First-principles data

Within PBEsol+DMFT, a (100)-oriented tetragonal La-Rh-Ga compound LaRhGa surface (P4/nmm, tetragonal) (6.4 Å slab) is found to have a maximum PM-phase persistent d-shell moment of 0.041 Bohr magnetons, a maximum equal-time d-shell moment of 1.204 Bohr magnetons and a quasiparticle mass renormalization of 1.023.